DFT results

With WC, we obtain for InFe6Si in P-6m2, hexagonal an electronic DOS in a window of about ±0.2 eV centered on the Fermi energy of 0.556 states/eV per atom, a near-EF spin polarization of -27.30 % and a maximum local spin moment of 2.209 μB.
Calculations on Zr2Nb2Ge3 in C2/m (+0.75% biaxial strain in the (001) plane) with LDA yield an electronic DOS in a window of about ±0.2 eV centered on the Fermi energy of 0.447 states/eV per atom.
Calculations on Mg4IrCu3 in P4/mmm with PBEsol yield an electronic DOS in a window of about ±0.2 eV centered on the Fermi energy of 0.397 states/eV per atom.
With LDA, we obtain for Cu2NiTi in P4/nmm, tetragonal an electronic DOS in a window of about ±0.2 eV centered on the Fermi energy of 0.529 states/eV per atom.
With rSCAN, we obtain for Al3Rh2Fe in P4/mmm, tetragonal (+5.4% [100]/[001] shear strain) an electronic DOS in a window of about ±0.2 eV centered on the Fermi energy of 0.359 states/eV per atom.
With r2SCAN, we obtain for Ni8W in I4/mmm, tetragonal (+2.4% [100] uniaxial strain) an electronic DOS in a window of about ±0.2 eV centered on the Fermi energy of 1.163 states/eV per atom, a strain energy of 4.804 meV per atom and a uniaxial stress (tension positive) of 5.554 GPa.
Calculations on RuNiCu in Imm2 (+2.4% uniaxial strain along [010]) with r2SCAN yield an electronic DOS in a window of about ±0.2 eV centered on the Fermi energy of 1.441 states/eV per atom, an average Fermi velocity of 2.125 10⁵ m/s, a strain energy of 2.426 meV per atom and a uniaxial stress (tension positive) of 2.713 GPa.
Calculations on Hf2Si3C5 in I-4m2 with rMS-RPBEl yield an electronic DOS in a window of about ±0.2 eV centered on the Fermi energy of 0.072 states/eV per atom.
With M06-SX, we obtain for TiRu5Al4 in P4/mmm (at 5 GPa) an electronic DOS in a window of about ±0.2 eV centered on the Fermi energy of 0.335 states/eV per atom.
Calculations on In4NPAs2 in P3m1, trigonal (under 2 GPa) with PBEsol yield an electronic DOS in a window of about ±0.2 eV centered on the Fermi energy of 0.105 states/eV per atom.
Calculations on cubic Laves phase Al2U (+3% [001] uniaxial strain) with HISS yield an electronic DOS in a window of about ±0.2 eV centered on the Fermi energy of 0.274 states/eV per atom, a near-EF spin polarization of -33.09 % and a maximum local spin moment of 2.524 μB.
Calculations on Al3Co3MoTi in P-4m2, tetragonal with r2SCAN yield an electronic DOS in a window of about ±0.2 eV centered on the Fermi energy of 0.616 states/eV per atom.
Calculations on ScP in P63/mmc, hexagonal with r2SCAN yield an electronic DOS in a window of about ±0.2 eV centered on the Fermi energy of 0.120 states/eV per atom, a Voigt–Reuss–Hill shear modulus of 69.07 GPa, a polycrystalline Young's modulus (Hill) of 168.8 GPa, an elastic constant C11 of 173.0 GPa, an elastic constant C12 of 59.94 GPa and an elastic constant C13 of 52.75 GPa.
Calculations on PbZr2C MAX phase with LDA yield an electronic DOS in a window of about ±0.2 eV centered on the Fermi energy of 0.434 states/eV per atom.
Calculations on Rh7V in P-6m2, hexagonal with HSE06 yield an electronic DOS in a window of about ±0.2 eV centered on the Fermi energy of 0.668 states/eV per atom.
Calculations on Ga2In3Sb5 in C2/m, monoclinic with TM yield an electronic DOS in a window of about ±0.2 eV centered on the Fermi energy of 0.593 states/eV per atom.
Calculations on RhBaO3 in P63/mmc, hexagonal with r2SCAN yield an electronic DOS in a window of about ±0.2 eV centered on the Fermi energy of 0.558 states/eV per atom.
With LDA, we obtain for Sb3Te4 in R-3m, rhombohedral (under 4.5 GPa) an electronic DOS in a window of about ±0.2 eV centered on the Fermi energy of 0.466 states/eV per atom.
With r2SCAN, we obtain for B2 CoFe in Pm-3m (+4.5% biaxial strain in the (110) plane, other dimensions held) an electronic DOS in a window of about ±0.2 eV centered on the Fermi energy of 0.274 states/eV per atom, an average Fermi velocity of 7.560 10⁵ m/s, a near-EF spin polarization of -1.99 %, a maximum local spin moment of 3.183 μB, an orbital moment of the most magnetic element of 0.047 μB and a strain energy of 61.61 meV per atom. As measured, unstrained CoFe (CuZn type, Pm-3m) has an ordered moment of 3 μB (for Fe, ordered state).
Calculations on Ge3Se2S in Amm2 (+0.8% biaxial strain in the (001) plane) with r²SCAN-L yield an electronic DOS in a window of about ±0.2 eV centered on the Fermi energy of 0.066 states/eV per atom.
With HLE17, we obtain for Au2In2Sn in P3m1 an electronic DOS in a window of about ±0.2 eV centered on the Fermi energy of 0.409 states/eV per atom.
With PBEsol, we obtain for Ag2As2SeS5 in Cm (at 3 GPa) an electronic DOS in a window of about ±0.2 eV centered on the Fermi energy of 0.419 states/eV per atom.
Calculations on TaSc2C2 in C2/c, monoclinic (biaxially strained by -3% in the (001) plane) with HSE06 yield an electronic DOS in a window of about ±0.2 eV centered on the Fermi energy of 0.244 states/eV per atom, a strain energy of 30.55 meV per atom and an average in-plane stress (tensile positive) of -11.91 GPa.
Calculations on Ga3AlBSb5 in R3m with r²SCAN+SOC yield an electronic DOS in a window of about ±0.2 eV centered on the Fermi energy of 0.020 states/eV per atom.